According to r²SCAN+rVV10, a C atom (in C4F5; bonded to 2 F and 2 C) of reacted octafluorocyclobutane (split into C4F5 (on N and Si) and 3 × F (on Si)) on β-Si3N4 (0001) surface without adsorbates (adsorption density 0.67 nm⁻²) (remark: the surface is metastable, as it has a lower form; other products may be lower) has a shortest bond length C-F of 1.31 Å, a longest bond length C-F of 1.57 Å, a shortest bond length C-C of 1.45 Å, a longest bond length C-C of 1.59 Å and a height above the adsorbate-free surface's top heavy atom of 1.9 Å.